Computed values

[LDA] Sc2AlIn2GaN6 (C2) (remark: doubtful): mean electron effective mass = 0.63 electron masses
[r2SCAN+D3(BJ)] Sn2GeS2Se4 (Cm) (remark: doubtful): hole mass (harmonic mean over directions) = 1.802 m_e
[HSE06@PBE] K2Au2GeSe4 (Fddd), (001) surface, 11.8 Å film: calculated band gap = 2.33 eV
[PBEsol] GaNO4 (I-4), (100) surface, 9.1 Å film: surface energy = -0.50 J/m²
[PBE] MoCu2Al (P4/mmm): lattice constant a = 2.784 Å, lattice constant c = 6.956 Å, density = 7.699 g/cm³, mean distance to the nearest neighbour = 2.584 Å, shortest distance between two atoms = 2.539 Å
[r²SCAN] HfZrTiN3 (P3m1), neutral vacancy on the N sublattice (next to 3 Ti and 3 Zr), 24-atom cell, from the pure elements: formation energy = 3.38 eV
[PBE] ZrTiSi4 (Amm2), (010) surface, 3.6 Å film: work function = 4.51 eV
[PBEsol] SrMn2As2 (P-3m1), (11-20) surface, 7.9 Å film (remark: not the ground state): net magnetic moment = 1.09 μB per atom
[PBE] HfZr2GeO8 (P2/m): formation energy = -2.92 eV per atom
[PBE] PtNiGe2 (P21/m), (010) surface, 5.5 Å film: work function = 4.62 eV
[PBEsol+D3(BJ)] Ga2CO (P3m1): density of states within about 0.2 eV of the Fermi level = 0.120 states/eV per atom
[revPBE+D3(BJ)] In6C3Te2S (Cm): energy of mixing from In2CTe and In2CS in the R3m structure = 4.194 meV/atom
[SevenNet-0 (machine-learned potential)] Sr4HfNb3O12 (P-1): formation energy = -2.93 eV per atom
[PBE] GeSi3C3Sn (P3m1), neutral vacancy on the C sublattice (site 1 of 3), 32-atom cell, from the pure elements (remark: doubtful: it includes the strain energy of another functional's geometry): formation energy = 2.47 eV
[PBEsol] Zr3N4 (I-43d): calculated widest gap near the Fermi level = 1.459 eV, calculated gap between filled and empty levels = 1.459 eV [lab value: Zr3N4 (phase not stated): band gap = 2.2 eV (approximate value)]
[PBE+D2] TiVCr2O4Cl4, nanosheet: density of states within about 0.4 eV of the Fermi level = 0.418 states/eV per atom, spin polarisation near the Fermi level = 83.48 %, largest spin moment on one atom = 2.467 μB